DFT results

We ran r2SCAN+rVV10 on Co_n (n = 3) on an α-cristobalite SiO2(101) slab with 4.9 surface Si-H bonds per nm² (most stable structure located, not reacted with the substrate) (remark: this method missed its lab check; rests on an intact structure that is metastable against reacting with the surface; the flat form may be barely stable, or a saddle; the reference is hcp Co, though this method puts fcc lower) and found that its E/atom above the bulk metal is 2.85 eV.

We ran HSE06 on r2SCAN geometries on an O atom (bonded to 2 In and 2 Ga; 3.42 Å from the defect) at an O vacancy (charge +2; the missing O was bonded to 3 In and 1 Ga; nearest metals In at 2.0 Å, In at 2.1 Å, Ga at 2.3 Å, In at 2.5 Å and Ga at 3.3 Å) in amorphous In-Ga-O with In:Ga = 1:1 (remark: such values missed their lab check; a learned potential made the glass) and found that its ¹⁷O QCC (C_Q) is -2.69 MHz.